| Compound | Space group | System | Theory | Remark | Bulk modulus B0 [GPa] | experimental value |
|---|---|---|---|---|---|---|
| antiperovskite Sr3SnO | Pm-3m | - | optB88-vdW | - | 50 | - |
| YPd | Cmcm, no. 63 | - | DFT-PBEsol | - | 92 | - |
| CoIr₂In₃ | P3̄m1, no. 164 | - | DFT-r2SCAN | doubtful | 165 | - |
| Mg2ZrSiO6 | R3 | - | DFT-r2SCAN | - | 209 | - |
| Hf₂BiAs | R3̄m, no. 166 | - | DFT-HSE06 | - | 108 | - |
| BeCdHgTe₃ | P3m1, no. 156 | - | DFT-PBEsol | - | 45 | - |
| Cr₃Ni | Cmmm, no. 65 | - | SevenNet-0 (machine-learned potential) | doubtful: it relaxed to a cell whose proportions differ from the given one's by over 8% | 218 | - |
| Sc₄SbTe₂Se | I4/mmm, no. 139 | - | MACE-MPA-0 (machine-learned potential) | - | 64 | - |
| V₉S₈ | P1, no. 1 | - | PET-OMat-S (machine-learned potential) | - | 106 | - |
| Cs2AuBi | Cmcm | - | SevenNet-0 (machine-learned potential) | - | 13 | - |
| MoNi₃ | Pm3̄n, no. 223 | - | EAM (force field) | - | 151 | - |
| HfPd₂In | P4/mmm, no. 123 | - | DFT-r2SCAN | - | 153 | - |
| Mn₈C | Fm3̄m, no. 225 | - | DFT-PBEsol | doubtful | 211 | - |
| Ni₂N (dinickel nitride) | Pbcn, no. 60 | - | DFT-PBEsol | - | 238 | - |
| Hf₃ZrO₂Te₂ | P3m1, no. 156 | - | DFT-PBEsol | - | 133 | - |
| TiFeN | P4/nmm, no. 129 | - | DFT-r2SCAN | - | 208 | - |
| Mg2PtPd3 | Cmmm | - | PET-OMat-S (machine-learned potential) | - | 121 | - |
| RbIn₃I₄ | Cmmm, no. 65 | - | DFT-PBEsol | - | 16 | - |
| IrPt₁₂Ga₃ | P4/mmm, no. 123 | - | SevenNet-0 (machine-learned potential) | - | 229 | - |
| Cd₃Mg₂S₃Te₂ | I4̄m2, no. 119 | - | DFT-r2SCAN | - | 50 | - |
| PbCdSe₂ | Pmmn, no. 59 | - | rev-vdW-DF2 | - | 26 | - |
| MnPt₃Pd | Imm2, no. 44 | - | MACE-MPA-0 (machine-learned potential) | not the ground state | 206 | - |
| C₈H₂I₄O₄ | C2/m, no. 12 | - | rVV10 | - | 14 | - |
| PdNi5 | P-62m | on the lattice of MnNi5 | DFT-PBEsol | - | 280 | - |
| Ta₂Co₃Al | P4/mmm, no. 123 | - | PET-OMat-S (machine-learned potential) | - | 195 | - |
| 1T-manganese ditelluride | - | - | r2SCAN+rVV10 | - | 36 | MnTe2 (pyrite, Pa-3): bulk modulus = 32.4 GPa |
| Sc₂Cu₂GeSiSb₂ | P4̄m2, no. 115 | - | DFT-HSE06 | - | 85 | - |
| TiCu3 | Fm-3m | - | PET-OMAD-S (machine-learned potential) | - | 148 | - |
| Sc₃Al | Pm3̄m, no. 221 | - | DFT-r2SCAN | - | 65 | - |
| VCuCd2 | P4/mmm | - | N12 | not the ground state | 93 | - |
| Ba₃SrNi₂As₂O₁₂ | P4̄m2, no. 115 | - | CHGNet 0.3.0 (machine-learned potential) | - | 146 | - |
| Ti₃CrN₄ | R3̄m, no. 166 | - | SevenNet-0 (machine-learned potential) | - | 279 | - |